First-principles data

PBEsol ΔSCF on r²SCAN geometries gives the complex formed by a nitrogen atom occupying an oxygen lattice site and a fluorine atom occupying an oxygen lattice site (N_O–F_O) in rutile stannic oxide (charge 0, atom: N with 3 Sn at 2.00 to 2.03 Å, part of the defect) (remark: such values missed their lab check) a N 1s binding energy minus that of nitrogen substituting for oxygen in charge state -1 of 0.74 eV.

RPBE//r²SCAN+rVV10 gives the reaction OH(surface) + HBr(g) → Br(surface) + H2O(g) on hydroxylated β-Ga2O3(010) surface (5.8 terminal OH nm⁻², 5.8 bridging OH nm⁻²) after substitution of Br for 5.8 OH nm⁻² (1.37 nm² slab cell) (remark: not checked against measurements) an average ΔE of reaction over the coverage range from zero to the present coverage of -0.34 eV and a mean reaction energy between 2.9 nm⁻² and this coverage of -0.10 eV.

HSE06 on r²SCAN geometries predicts that Cu_i in amorphous TeO2 (q = +1, EF = Eg/2 above the VBM, average of the lowest-energy sites of all cells) (remark: not checked against measurements; a learned potential made the glass) has an E_sol vs. isolated Cu atom of -2.84 eV.

transition-state theory on rev-vdW-DF2//r²SCAN+rVV10 predicts that the reaction Ru(acac)2(CO)2 → Ru(acac)2(CO)* + CO* (Ru(acac)2(CO)2 = bis(acetylacetonato)dicarbonylruthenium) at a full inhibitor layer of aniline (bound by aniline → C6H6N* + ½ H2; 1.9 per nm²), less one molecule per cell, on bare Ru(0001) slab (1.57 nm² supercell, gas pressure 10 Pa) (remark: not checked against measurements; with estimated vibrations) has a log10 of net reaction events per site per second at 150 °C, disregarding competing reactions of 4.1, a log10 of net reaction events per site per second at 250 °C, disregarding competing reactions of 4.1 and a log10 of net reaction events per site per second at 350 °C, disregarding competing reactions of 3.9.

rev-vdW-DF2//r²SCAN+rVV10 gives MoCl5 adsorbed on a full inhibitor layer of benzenethiol (bound by PhSH + OH* → C6H5S* + H2O; 2.7 per nm²) on a-Al2O3 slab with 7.2 surface OH per nm² (in-plane cell area 1.11 nm²) (remark: not checked against measurements; one patch of a glass that a learned potential made; the slab has a lower form) an E_ads of the molecule (negative = bound) of -1.49 eV.

r2SCAN meta-GGA gives V_O with 2 N substituting for 2 adjacent O, near the amorphous Al2O3/amorphous InGaZnO4 interface (0.2 Å from interface 1 on the amorphous InGaZnO4 side) (remark: one site in one model; shallow levels aren't counted; includes a wider rearrangement of the stack) a thermodynamically stable charge state for all Fermi levels in the gap of amorphous InGaZnO4 of 4 e.

RPBE on r²SCAN geometries gives interstitial Co in TiAlN2 (space group I41/amd) (an ordered alloy) (remark: not checked against measurements) an E_sol(Co) vs. bulk Co of 5.77 eV.

HSE06 hybrid DFT predicts that the complex formed by a nitrogen atom occupying a carbon lattice site and a boron atom occupying a carbon lattice site (N_C–B_C) in 4H-silicon carbide (space group P6_3mc) (4H polytype, charge +1, spin 1/2, on the hexagonal site of C and the quasi-cubic site of C, about C1 symmetry, nucleus: Si with 3 C at 1.87 to 1.90 Å and 1 B at 2.00 Å, 2.0 Å from the atom with the most spin) has a N↑ − N↓ in the atom's Voronoi cell of 0.099 electrons, a net s-electron spin within the atom's projector augmented-wave sphere of 0.004 electrons, an atomic p spin population ρp (PAW sphere) of 0.058 electrons and an integrated d spin density inside the atomic PAW sphere of 0.014 electrons.

optB88-vdW//rev-vdW-DF2 gives the ligand dissociation step AlH(acac)(ad) → AlH(ad) + acac(ad) on the Al/Sc-terminated (111) face of Al3Sc (acac: acetylacetonate) (remark: the same calculation in rev-vdW-DF2 missed its lab check; DFT didn't follow the whole path) an intrinsic activation energy of the surface step, from the adsorbed reactant of 0.63 eV.

HSE06 (partly with r²SCAN force constants) + T-matrix and Boltzmann transport predicts that interstitial W in C (space group Fd-3m) (neutral) (remark: the same calculation in r2SCAN missed its lab check; from a small supercell, whose images affect the defect strongly) has a defect concentration for a 10% reduction in lattice thermal conductivity at room temperature of 6.7e+17 cm^-3 and a defect concentration for a 50% reduction in lattice thermal conductivity at room temperature of 1.1e+19 cm^-3.

ωB97M-V without VV10//ωB97X-D3(BJ) predicts that gaseous SiMe3(NHtBu) (name: (tert-butylamino)trimethylsilane) has a μ of 0.58 D.

HSE06 hybrid DFT gives an adjacent V_Mo–H_ad pair in a free-standing 2H-MoTe2 monolayer (remark: such values missed their lab check) a (2+/+) CTL above the VBM of -0.39 eV, a (2+/+) CTL below the CBM of 1.96 eV and an absolute (+2/+1) transition level (vacuum level = 0) of -5.60 eV.